Computed values

formula; space group; method; result
orthorhombic MgAg2Zn6; Immm; r²SCAN; "shortest Zn–Zn bond length 2.54 Å; first-neighbor distance r(Ag–Zn) 2.69 Å; first-neighbor distance r(Mg–Zn) 2.83 Å"
orthorhombic Ba2RhPdBi4; Amm2; r2SCAN+rVV10; "first-neighbor distance r(Rh–Bi) 2.65 Å; first-neighbor distance r(Pd–Bi) 2.71 Å; first-neighbor distance r(Ba–Bi) 3.67 Å"
orthorhombic Ca3Ge2Si2; Immm; r²SCAN; "shortest Si–Si bond length 2.37 Å; first-neighbor distance r(Ge–Si) 2.45 Å; first-neighbor distance r(Ca–Ge) 3.06 Å; first-neighbor distance r(Ca–Si) 3.09 Å"
monoclinic Na3Tm2ScS6; C2/m; r²SCAN; "first-neighbor distance r(Sc–S) 2.62 Å; first-neighbor distance r(Tm–S) 2.69 Å; first-neighbor distance r(Na–S) 2.86 Å"
tetragonal CuNiS2; I-42d; r²SCAN; "first-neighbor distance r(Ni–S) 2.19 Å; first-neighbor distance r(Cu–S) 2.26 Å"
orthorhombic HoPtAl; Pnma; r²SCAN; "first-neighbor distance r(Pt–Al) 2.58 Å; first-neighbor distance r(Ho–Pt) 2.83 Å"
triclinic C12H10Br3N3O2; P-1; r2SCAN+rVV10; "first-neighbor distance r(H–O) 0.97 Å; first-neighbor distance r(H–N) 1.01 Å; first-neighbor distance r(C–H) 1.07 Å; first-neighbor distance r(C–O) 1.23 Å; first-neighbor distance r(C–N) 1.35 Å; shortest C–C bond length 1.37 Å"
Zr2Pd3Zn; P4mm; r²SCAN; "first-neighbor distance r(Pd–Zn) 2.75 Å; first-neighbor distance r(Zr–Pd) 2.75 Å"
cubic TiFeNiSn; F-43m; r²SCAN; "first-neighbor distance r(Fe–Sn) 2.64 Å; first-neighbor distance r(Ti–Fe) 2.64 Å; first-neighbor distance r(Ti–Ni) 2.64 Å"
hexagonal NaGaGe; P6_3/mmc; r²SCAN; "first-neighbor distance r(Ga–Ge) 2.40 Å; first-neighbor distance r(Na–Ga) 3.35 Å"
trigonal KYCdBr6; P-31c; r2SCAN+rVV10; "first-neighbor distance r(Cd–Br) 2.78 Å; first-neighbor distance r(Y–Br) 2.80 Å; first-neighbor distance r(K–Br) 3.23 Å"
monoclinic PbHgGa2I8; C2/m; r2SCAN+rVV10; "first-neighbor distance r(Ga–I) 2.53 Å; first-neighbor distance r(Pb–I) 3.26 Å; first-neighbor distance r(Hg–I) 3.89 Å"
trigonal AgGa4Al7; P-3m1; r²SCAN; "first-neighbor distance r(Ag–Al) 2.81 Å; shortest Al–Al bond length 2.81 Å; first-neighbor distance r(Ga–Al) 2.82 Å"
tetragonal SeO2; P4_12_12; r²SCAN; first-neighbor distance r(Se–O) 1.67 Å
cubic ScMgAuZn; F-43m; r²SCAN; "first-neighbor distance r(Mg–Au) 2.85 Å; first-neighbor distance r(Sc–Au) 2.85 Å; first-neighbor distance r(Sc–Zn) 2.85 Å"
Zr2TiNi3PdAs4; Pm; r²SCAN; "first-neighbor distance r(Ni–As) 2.30 Å; first-neighbor distance r(Pd–As) 2.54 Å; first-neighbor distance r(Zr–As) 2.66 Å; first-neighbor distance r(Ti–As) 2.67 Å"